First-principles data

InGa2N2Sb (Cm) / r2SCAN meta-GGA / calculated E_gap: 0.00 eV
TaSi₂C₃ (P3m1, no. 156), -1% uniaxial strain along [0001] / LDA+SOC / calculated E_gap: 0.00 eV
MgCdSn₂P₄ (I-4, no. 82) / r2SCAN meta-GGA / calculated E_gap: 1.32 eV
Hf₃CO₂ (I4/mmm, no. 139), on the lattice of Hf3CN2 / HSE06 hybrid DFT / calculated E_gap: 0.00 eV
ScNi₂Si₂ (I4/mmm, no. 139) / r2SCAN meta-GGA / calculated E_gap: 0.00 eV
ScGaZnO₄ (R3m, no. 160), +0.75% biaxial strain in the (0001) plane / DFT-LDA / calculated E_gap: 2.43 eV
Hf3GeO8 (I-42m) / HSE06 hybrid DFT / calculated E_gap: 6.37 eV
InAl2NP2 (I-4m2) / mBJ / calculated E_gap: 1.06 eV
ScBi₂S₄Br (C2/m, no. 12) / revTPSS / calculated E_gap: 1.88 eV
AlBN2 (R3m), at 6 GPa / mTASK / calculated E_gap: 4.58 eV
Sc₅C (R-3m, no. 166) / HSE06 hybrid DFT / calculated E_gap: 0.00 eV
NaClF₂ (P6₃/mmc, no. 194) / evGW0@PBEsol / calculated E_gap: 7.20 eV
KNa₂Au₃SbAs (R3m, no. 160) / N12-SX / calculated E_gap: 0.38 eV
Ba₄CdTe₅ (I4/mmm, no. 139), on the lattice of Ba4SrTe5 / DD-RSH-CAM / calculated E_gap: 1.48 eV
Be₃Hg₂ZnS₆ (P3m1, no. 156) / HISS+SOC / calculated E_gap: 1.80 eV
Y2LuCrO (P4/mmm), at 15 GPa / HSE06 hybrid DFT / calculated E_gap: 0.00 eV
CuCdGaS₃ (Cm, no. 8), +3% biaxial strain in the (001) plane, other dimensions held / HSE06 hybrid DFT / calculated E_gap: 1.24 eV
NaCd₂InSeS₃ (Cm, no. 8) / DFT (PBEsol) / calculated E_gap: 1.28 eV
Na₂CaSbH (P4/mmm, no. 123) / HSE06 hybrid DFT / calculated E_gap: 1.08 eV
ScNiGa₅ (P4/mmm, no. 123) / HSE06 hybrid DFT / calculated E_gap: 0.00 eV
Rb₂Na₂HfS₄ (C222, no. 21) / HSE06 hybrid DFT / calculated E_gap: 3.69 eV
BeZn4Se5 (I-4) / DFT (PBEsol) / calculated E_gap: 1.72 eV
CoCu₅ (P4/mmm, no. 123), on the lattice of CoPt5 / HSE06 hybrid DFT / calculated E_gap: 0.00 eV
cubic KTaO₃, -2.4% uniaxial strain along [001] / HSE06 hybrid DFT / calculated E_gap: 3.55 eV [expt.: unstrained KTaO3 (perovskite, Pm-3m): band gap = 3.5 eV]